## Sr2Ca2Cd2P2BiSb (space group Cm)
DFT (PBEsol) results
m_h* (harmonic average over directions): 0.255 m_e
G_Hill: 24.94 GPa
modulus of elasticity (Hill average): 62.31 GPa
ν_VRH: 0.249
polycrystalline longitudinal sound velocity: 3.782 km s⁻¹

## Mg₄ZnS₂Te₂Se (space group Cm, no. 8)
r2SCAN meta-GGA results
mean electronic dielectric constant ε_∞: 4.825
directionally averaged long-wavelength refractive index: 2.197